When ordered Zr0.5Ti0.5B2 in P6/mmm is calculated with DFT (r2SCAN), the heat of formation is -1.07 eV/atom.